CuSiS2Se (No. 12) by OFR2 => average DOS within approximately ±0.2 eV of the Fermi level 0.601 states/eV per atom
Mg2ZnAl (No. 194) by PBEsol (remark: doubtful) => average DOS within approximately ±0.2 eV of the Fermi level 0.333 states/eV per atom
Sc6HfGeN (No. 216) by LDA => average DOS within approximately ±0.2 eV of the Fermi level 1.024 states/eV per atom
Ir3Pt2Al5 (P4/mmm), -1% biaxial strain in the (001) plane by OFR2 => average DOS within approximately ±0.2 eV of the Fermi level 0.244 states/eV per atom, ΔE vs. the undeformed cell 2.032 meV per atom, half-trace of the in-plane stress tensor (compression negative) -2.748 GPa
TiMoCo6 (P-6m2), -3% biaxial strain in the (0001) plane, other dimensions held by LDA => average DOS within approximately ±0.2 eV of the Fermi level 0.876 states/eV per atom
Ta2ReS3Se3 (No. 8) by SOGGA => average DOS within approximately ±0.2 eV of the Fermi level 0.366 states/eV per atom
YMnCuP2 (I-4m2) by r2SCAN (remark: not the ground state; doubtful: it relaxed to a cell whose proportions differ from the given one's by over 8%) => average DOS within approximately ±0.2 eV of the Fermi level 0.555 states/eV per atom, degree of spin polarisation around EF -39.96 %, maximum local spin moment 3.482 μB
AsSb2Te4 (No. 166) by BEEF-vdW => average DOS within approximately ±0.2 eV of the Fermi level 0.557 states/eV per atom, elastic stiffness constant C11 33.17 GPa, elastic stiffness constant C12 48.69 GPa, elastic stiffness constant C13 16.17 GPa, elastic stiffness constant C33 23.63 GPa, elastic stiffness constant C44 1.50 GPa
face-centered cubic rhodium, uniaxial strain ε = -1.2% along [111] by TM => average DOS within approximately ±0.2 eV of the Fermi level 1.304 states/eV per atom, ⟨vF⟩ 6.084 10⁵ m/s, ΔE vs. the undeformed cell 3.441 meV per atom, uniaxial stress (tension positive) -6.545 GPa
SrPtAu4 (No. 187) by LDA => average DOS within approximately ±0.2 eV of the Fermi level 0.259 states/eV per atom
BaIn6Si2 (No. 123) by r2SCAN => average DOS within approximately ±0.2 eV of the Fermi level 0.461 states/eV per atom
RuCuAl4 (No. 123), +2.25% equibiaxial strain in (001) by r2SCAN => average DOS within approximately ±0.2 eV of the Fermi level 0.423 states/eV per atom, half-trace of the in-plane stress tensor (compression negative) 3.773 GPa